First-principles data

Task: estimate the LAK result for rhombohedral BiRuFe2O6 (#146).
Answer: net spin moment 0.10 μB/atom

Q: What does r²SCAN give for monoclinic AgCd2FeTe4 (#8)?
A: The net spin moment is 0.55 μB/atom.

Q: What does WC give for Pb2CoZnS4 (P4/mmm)?
A: The net spin moment is 0.23 μB/atom.

Task: estimate the vdW-DF-C09 result for trigonal ScLuTi2O6 (#164) (biaxially strained by +0.8% in the (10-10) plane).
Answer: net spin moment 0.11 μB/atom

Task: estimate the r²SCAN result for MnZn2O3 (Immm).
Answer: net spin moment 0.00 μB/atom

Q: What does GGA-PBE give for CoPdAgIn (F-43m) (at 4 GPa)?
A: The net spin moment is 0.41 μB/atom.

Task: estimate the r²SCAN result for orthorhombic Ba2Mn2CuO5 (#65).
Answer: net spin moment 0.00 μB/atom

Q: What does LDA give for CoNiB (Fmmm)?
A: The net spin moment is 0.23 μB/atom.

Task: estimate the r²SCAN result for orthorhombic FeSe (#67) (biaxially strained by +1.5% in the (001) plane).
Answer: net spin moment 0.00 μB/atom

Task: estimate the LDA result for tetragonal RuFe2Ni (#123) (pressure: 5 GPa).
Answer: net spin moment 1.24 μB/atom

Task: estimate the WC result for Cu2CoNi (P2/m).
Answer: net spin moment 0.50 μB/atom

Task: estimate the vdW-DF-cx result for monoclinic CrTaTe4 (#10) (spins antiparallel between neighbouring (010) planes).
Answer: net spin moment 0.00 μB/atom